Calculated properties

formula; symmetry; theory; 2p-projected electron count per C site in the occupied bands; centroid of the occupied C 2p PDOS (E_VBM = 0) [eV]; 1s-projected electron count per H site in the occupied bands; centroid of the occupied H 1s PDOS (E_VBM = 0) [eV]; 2p-projected electron count per N site in the occupied bands; centroid of the occupied N 2p PDOS (E_VBM = 0) [eV]
C5H6ClN3; P2_1/c, No. 14; r2SCAN+rVV10; 2.7; -5.44; 0.6; -6.56; 3.7; -4.62